Computed values

formula & space group & case & functional & remark & result & measured \\
\hline
TlAlPAs & Pmm2 & - & PET-OMat-S (machine-learned potential) & - & lowest optical phonon at the zone centre (negative if imaginary) 58.57 cm⁻¹ & - \\
Hf2Ti2Si3Ge & Pm & - & SevenNet-l3i5 (machine-learned potential) & - & lowest optical phonon at the zone centre (negative if imaginary) 99.52 cm⁻¹ & - \\
CdI2-type HfS2 & - & +2% uniaxial strain along [11-20], other dimensions held & PET-OMat-S+D3(BJ) (machine-learned potential) & - & lowest optical phonon at the zone centre (negative if imaginary) 139.1 cm⁻¹ & - \\
Cd2SSe & P-4m2 & +2% uniaxial strain along [100] & GGA-PBE & - & lowest optical phonon at the zone centre (negative if imaginary) 45.88 cm⁻¹ & - \\
Al5GaP6 & P31m & +1.6% biaxial strain in the (0001) plane, other dimensions held & GFN1-xTB (tight binding) & - & lowest optical phonon at the zone centre (negative if imaginary) 89.86 cm⁻¹ & - \\
Zr2Fe & I4/mcm & - & r²SCAN & - & lowest optical phonon at the zone centre (negative if imaginary) 78.06 cm⁻¹ & - \\
PbSi9 & I-4 & - & GFN1-xTB (tight binding) & - & lowest optical phonon at the zone centre (negative if imaginary) 77.53 cm⁻¹ & - \\
RbBF4 & P4/mbm & - & PET-MAD-S 1.6 (machine-learned potential) & - & lowest optical phonon at the zone centre (negative if imaginary) -818.9 cm⁻¹ & - \\
YLuO3 & P3m1 & +3.6% biaxial strain in the (0001) plane, other dimensions held & GGA-PBE & - & lowest optical phonon at the zone centre (negative if imaginary) 104.4 cm⁻¹; mean electronic relative permittivity 4.373; long-wavelength refractive index (mean over directions) 2.091; birefringence (extraordinary less ordinary index) -0.022 & - \\
RbSbF6 & R-3 & on the lattice of CsSbF6 & GGA-PBE & - & lowest optical phonon at the zone centre (negative if imaginary) 25.34 cm⁻¹ & - \\
Ni3In5Al & P3m1 & - & MACE-MPA-0 (machine-learned potential) & - & lowest optical phonon at the zone centre (negative if imaginary) 56.83 cm⁻¹ & - \\
PbSe & - & sheet & GGA-PBEsol & - & lowest optical phonon at the zone centre (negative if imaginary) 36.48 cm⁻¹ & - \\
CdZnCl4 & C2/m & - & PBE+D3(BJ) & - & lowest optical phonon at the zone centre (negative if imaginary) 55.52 cm⁻¹; mean electronic relative permittivity 3.522 & - \\
WReSe3Te & P3m1 & - & rev-vdW-DF2 & - & lowest optical phonon at the zone centre (negative if imaginary) 11.26 cm⁻¹ & - \\
YSc2InN4 & P2/m & - & PET-MAD-S 1.6 (machine-learned potential) & - & lowest optical phonon at the zone centre (negative if imaginary) 123.9 cm⁻¹ & - \\
Na2MoO4 & Fd-3m & -0.5% uniaxial strain along [001] & r²SCAN & - & lowest optical phonon at the zone centre (negative if imaginary) 121.3 cm⁻¹; mean electronic relative permittivity 2.809; long-wavelength refractive index (mean over directions) 1.676; birefringence (extraordinary less ordinary index) -0.003 & unstrained Na2MoO4 (Fd-3m): refractive index = 1.714 \\
2H-CuScO2 & P63/mmc & - & GGA-PBEsol & - & lowest optical phonon at the zone centre (negative if imaginary) 51.95 cm⁻¹; mean electronic relative permittivity 6.048; long-wavelength refractive index (mean over directions) 2.459; birefringence (extraordinary less ordinary index) -0.163 & - \\
SrPbZr2O6 & I-42m & - & SevenNet-0 (machine-learned potential) & - & lowest optical phonon at the zone centre (negative if imaginary) -97.88 cm⁻¹ & - \\
SrTiO3 & R3m & +2.25% biaxial strain in the (11-20) plane, other dimensions held & GGA-PBE & doubtful: the cells may differ in a second way, such as a distortion that only some of them made, so their differences needn't come from the stated change & lowest optical phonon at the zone centre (negative if imaginary) 90.17 cm⁻¹; mean electronic relative permittivity 5.521; long-wavelength refractive index (mean over directions) 2.350 & unstrained SrTiO3 (Pm-3m): refractive index = 2.3853 (at 640 nm); unstrained SrTiO3 (perovskite, Pm-3m): electronic permittivity = 5.2 \\
CoNiAl2 & P4/mmm & +2.4% biaxial strain in the (100) plane, other dimensions held & GGA-PBEsol & - & lowest optical phonon at the zone centre (negative if imaginary) 167.3 cm⁻¹ & - \\
In2GaAlN4 & P-4m2 & - & SevenNet-l3i5 (machine-learned potential) & - & lowest optical phonon at the zone centre (negative if imaginary) 96.74 cm⁻¹ & - \\
Be3La2Sb4 & P-6m2 & - & PET-MAD-S 1.6 (machine-learned potential) & - & lowest optical phonon at the zone centre (negative if imaginary) 26.05 cm⁻¹ & - \\
ZrGeO4 & Pmc21 & - & MACE-MPA-0 (machine-learned potential) & - & lowest optical phonon at the zone centre (negative if imaginary) 74.57 cm⁻¹ & - \\
InGaAlSb3 & P3m1 & - & PET-MAD-S 1.6+D3(BJ) (machine-learned potential) & - & lowest optical phonon at the zone centre (negative if imaginary) 35.07 cm⁻¹ & - \\
PbBrI & P3m1 & +1.6% biaxial strain in the (0001) plane, other dimensions held & LDA & - & lowest optical phonon at the zone centre (negative if imaginary) 74.18 cm⁻¹ & - \\
CaMg2N2 & P-3m1 & - & PET-OMat-S (machine-learned potential) & - & lowest optical phonon at the zone centre (negative if imaginary) 175.6 cm⁻¹ & - \\
WSSe & P-3m1 & +1.5% shear strain between [1-100] and [11-20] & PBE+D3(BJ) & - & lowest optical phonon at the zone centre (negative if imaginary) 27.58 cm⁻¹; mean electronic relative permittivity 12.39; long-wavelength refractive index (mean over directions) 3.521 & - \\
GaAlP2 & P3m1 & +1.6% uniaxial strain along [0001] & r²SCAN & - & lowest optical phonon at the zone centre (negative if imaginary) 100.9 cm⁻¹ & - \\
Sr2HfPbO6 & Fm-3m & - & MACE-MPA-0+D3(BJ) (machine-learned potential) & - & lowest optical phonon at the zone centre (negative if imaginary) -192.4 cm⁻¹ & - \\
tetragonal SiS2 & I-42d & -4.5% uniaxial strain along [100], other dimensions held & r²SCAN & - & lowest optical phonon at the zone centre (negative if imaginary) 124.6 cm⁻¹ & - \\
MgLa2TiO6 & R-3 & - & GGA-PBE & - & lowest optical phonon at the zone centre (negative if imaginary) -39.93 cm⁻¹; mean electronic relative permittivity 5.215; long-wavelength refractive index (mean over directions) 2.284; birefringence (extraordinary less ordinary index) -0.073 & - \\
chalcopyrite CuGaSe2 & I-42d & at 6 GPa & SevenNet-0 (machine-learned potential) & - & lowest optical phonon at the zone centre (negative if imaginary) 32.63 cm⁻¹ & - \\